First-principles data

At the DFT (r2SCAN) level, Zr₂FeH₅ (P4/ncc) shows a second-order elastic constant C11 of 235 GPa, a second-order elastic constant C12 of 79.6 GPa, a second-order elastic constant C13 of 90.6 GPa, a second-order elastic constant C33 of 248 GPa, a second-order elastic constant C44 of 82.8 GPa and a second-order elastic constant C66 of 69.9 GPa.
According to DFT (r2SCAN), BaYZn₃GaO₇ (P6₃mc) has a second-order elastic constant C11 of 205 GPa, a second-order elastic constant C12 of 110 GPa, a second-order elastic constant C13 of 90.2 GPa, a second-order elastic constant C33 of 178 GPa and a second-order elastic constant C44 of 40.8 GPa.
According to DFT (r2SCAN), Ti3Nb2Al3 (Immm) has a second-order elastic constant C44 of 94.6 GPa, a second-order elastic constant C55 of 84.4 GPa and a second-order elastic constant C66 of 124 GPa.
According to DFT (r2SCAN), rhombohedral Y2Fe17N3 (R-3m) has a second-order elastic constant C11 of 258 GPa, a second-order elastic constant C12 of 91.7 GPa, a second-order elastic constant C13 of 94.1 GPa, a second-order elastic constant C33 of 322 GPa, a second-order elastic constant C44 of 86.4 GPa and a second-order elastic constant C14 of -0.3 GPa.
According to DFT (r2SCAN), Ca₂Rh₂ZnAl (Ibam) has a second-order elastic constant C44 of 34.8 GPa, a second-order elastic constant C55 of 32.5 GPa and a second-order elastic constant C66 of 34.6 GPa.
According to DFT (r2SCAN), YPd2Si2 (I4/mmm) has a second-order elastic constant C11 of 215 GPa, a second-order elastic constant C12 of 73.8 GPa, a second-order elastic constant C13 of 121 GPa, a second-order elastic constant C33 of 231 GPa, a second-order elastic constant C44 of 71.6 GPa and a second-order elastic constant C66 of 46.8 GPa.
At the DFT (r2SCAN) level, V₄Fe₂N (Fd-3m) shows a second-order elastic constant C11 of 390 GPa, a second-order elastic constant C12 of 104 GPa and a second-order elastic constant C44 of 123 GPa.
According to DFT (r2SCAN), SrCa2TeO6 (P21/c) has a second-order elastic constant C11 of 201 GPa, a second-order elastic constant C12 of 80.0 GPa, a second-order elastic constant C13 of 62.7 GPa, a second-order elastic constant C22 of 220 GPa, a second-order elastic constant C23 of 53.5 GPa and a second-order elastic constant C33 of 169 GPa.
According to DFT (r2SCAN), ScZrGa₂ (Amm2) has a second-order elastic constant C44 of 57.4 GPa, a second-order elastic constant C55 of 49.0 GPa and a second-order elastic constant C66 of 115 GPa.
According to DFT (r2SCAN), CaAgF6 (P-1) has a second-order elastic constant C24 of 3.1 GPa, a second-order elastic constant C25 of 1.9 GPa, a second-order elastic constant C26 of -4.0 GPa, a second-order elastic constant C34 of -20.1 GPa, a second-order elastic constant C35 of -4.3 GPa and a second-order elastic constant C36 of 0.0 GPa.
According to DFT (r2SCAN), TiTa₂B₂ (P4/mbm) has a second-order elastic constant C11 of 487 GPa, a second-order elastic constant C12 of 106 GPa, a second-order elastic constant C13 of 151 GPa, a second-order elastic constant C33 of 430 GPa, a second-order elastic constant C44 of 204 GPa and a second-order elastic constant C66 of 158 GPa.
According to DFT (r2SCAN), WCoPt₆ (C2/m) has a second-order elastic constant C44 of 154 GPa, a second-order elastic constant C55 of 77.9 GPa, a second-order elastic constant C66 of 134 GPa, a second-order elastic constant C15 of -11.5 GPa, a second-order elastic constant C25 of -16.4 GPa and a second-order elastic constant C35 of 28.8 GPa.
According to r2SCAN+rVV10, C₆H₁₄ClGdN₁₀O₇ (P-1) has a second-order elastic constant C44 of 10.6 GPa, a second-order elastic constant C55 of 10.2 GPa, a second-order elastic constant C66 of 10.8 GPa, a second-order elastic constant C14 of -3.9 GPa, a second-order elastic constant C15 of -3.7 GPa and a second-order elastic constant C16 of -2.2 GPa.
According to r2SCAN+rVV10, Ba₂GaSb₂ (Ibam) has a second-order elastic constant C11 of 70.8 GPa, a second-order elastic constant C12 of 19.0 GPa, a second-order elastic constant C13 of 15.4 GPa, a second-order elastic constant C22 of 76.2 GPa, a second-order elastic constant C23 of 9.3 GPa and a second-order elastic constant C33 of 79.2 GPa.
According to DFT (r2SCAN), Cs₂Li₂TiO₄ (P-1) has a second-order elastic constant C44 of 23.5 GPa, a second-order elastic constant C55 of 22.7 GPa, a second-order elastic constant C66 of 18.9 GPa, a second-order elastic constant C14 of -3.9 GPa, a second-order elastic constant C15 of 3.3 GPa and a second-order elastic constant C16 of 1.1 GPa.
According to DFT (r2SCAN), Mg₄Zn₃Sb₂O₁₂ (C2/c) has a second-order elastic constant C44 of 93.2 GPa, a second-order elastic constant C55 of 95.1 GPa, a second-order elastic constant C66 of 94.3 GPa, a second-order elastic constant C15 of 14.7 GPa, a second-order elastic constant C25 of -2.8 GPa and a second-order elastic constant C35 of 13.5 GPa.
At the DFT (r2SCAN) level, Ho₃Au₃Sb₄ (I-43d) shows a second-order elastic constant C11 of 146 GPa, a second-order elastic constant C12 of 60.9 GPa and a second-order elastic constant C44 of 44.6 GPa.
At the DFT (r2SCAN) level, CoAsP (P21/c) shows a second-order elastic constant C46 of -31.9 GPa.
At the r2SCAN+rVV10 level, Ag3SiTe4 (I-42m) shows a second-order elastic constant C11 of 55.2 GPa, a second-order elastic constant C12 of 47.0 GPa, a second-order elastic constant C13 of 46.6 GPa, a second-order elastic constant C33 of 59.0 GPa, a second-order elastic constant C44 of 13.5 GPa and a second-order elastic constant C66 of 14.3 GPa.
According to DFT (r2SCAN), Y4PtBi (P21/m) has a second-order elastic constant C11 of 90.4 GPa, a second-order elastic constant C12 of 29.5 GPa, a second-order elastic constant C13 of 45.2 GPa, a second-order elastic constant C22 of 87.6 GPa, a second-order elastic constant C23 of 43.3 GPa and a second-order elastic constant C33 of 122 GPa.
At the DFT (r2SCAN) level, Ca4MnN4 (P-1) shows a second-order elastic constant C45 of -13.8 GPa, a second-order elastic constant C46 of 1.5 GPa and a second-order elastic constant C56 of -2.3 GPa.
At the r2SCAN+rVV10 level, Sr₄HfP₄ (P-43n) shows a second-order elastic constant C11 of 82.1 GPa, a second-order elastic constant C12 of 34.7 GPa and a second-order elastic constant C44 of 25.9 GPa.
According to DFT (r2SCAN), CoSbTe (P2/m) has a second-order elastic constant C44 of 52.3 GPa, a second-order elastic constant C55 of 90.0 GPa, a second-order elastic constant C66 of 71.4 GPa, a second-order elastic constant C15 of 2.7 GPa, a second-order elastic constant C25 of 1.1 GPa and a second-order elastic constant C35 of -2.2 GPa.
According to DFT (r2SCAN), YNiGa6 (P4/mmm) has a second-order elastic constant C11 of 143 GPa, a second-order elastic constant C12 of 50.1 GPa, a second-order elastic constant C13 of 80.1 GPa, a second-order elastic constant C33 of 134 GPa, a second-order elastic constant C44 of 41.2 GPa and a second-order elastic constant C66 of 35.8 GPa.
According to DFT (r2SCAN), Ca₂Rh₂Si (C2/c) has a second-order elastic constant C46 of 4.5 GPa.
At the DFT (r2SCAN) level, NaAu(IO₃)₄ (P1) shows a second-order elastic constant C24 of -3.4 GPa, a second-order elastic constant C25 of 0.6 GPa, a second-order elastic constant C26 of -4.8 GPa, a second-order elastic constant C34 of 2.3 GPa, a second-order elastic constant C35 of 0.2 GPa and a second-order elastic constant C36 of -2.1 GPa.
At the DFT (r2SCAN) level, TlMnAs₃S₆ (P31c) shows a second-order elastic constant C11 of 21.6 GPa, a second-order elastic constant C12 of 10.1 GPa, a second-order elastic constant C13 of 6.3 GPa, a second-order elastic constant C33 of 81.9 GPa, a second-order elastic constant C44 of 12.3 GPa and a second-order elastic constant C15 of 0.6 GPa.
According to DFT (r2SCAN), Ca₂Ir₂GaAl (Ibam) has a second-order elastic constant C11 of 117 GPa, a second-order elastic constant C12 of 63.6 GPa, a second-order elastic constant C13 of 60.4 GPa, a second-order elastic constant C22 of 106 GPa, a second-order elastic constant C23 of 63.7 GPa and a second-order elastic constant C33 of 118 GPa.
At the DFT (r2SCAN) level, ZrRh₄Ga₃ (R-3m) shows a second-order elastic constant C11 of 271 GPa, a second-order elastic constant C12 of 181 GPa, a second-order elastic constant C13 of 151 GPa, a second-order elastic constant C33 of 301 GPa, a second-order elastic constant C44 of 24.2 GPa and a second-order elastic constant C14 of -34.0 GPa.
At the DFT (r2SCAN) level, Nb₂VMo₈ (P1) shows a second-order elastic constant C24 of 0.1 GPa, a second-order elastic constant C25 of 24.5 GPa, a second-order elastic constant C26 of 15.7 GPa, a second-order elastic constant C34 of 0.2 GPa, a second-order elastic constant C35 of -24.5 GPa and a second-order elastic constant C36 of -15.9 GPa.
At the DFT (r2SCAN) level, Mg₄Ir₂AlSi (P-6m2) shows a second-order elastic constant C11 of 219 GPa, a second-order elastic constant C12 of 111 GPa, a second-order elastic constant C13 of 59.0 GPa, a second-order elastic constant C33 of 130 GPa and a second-order elastic constant C44 of 66.8 GPa.
According to DFT (r2SCAN), Mg₂Au₆Sn (C2/m) (remark: elastically unstable) has a second-order elastic constant C11 of 160 GPa, a second-order elastic constant C12 of 74.9 GPa, a second-order elastic constant C13 of 101 GPa, a second-order elastic constant C22 of 157 GPa, a second-order elastic constant C23 of 84.1 GPa and a second-order elastic constant C33 of 136 GPa.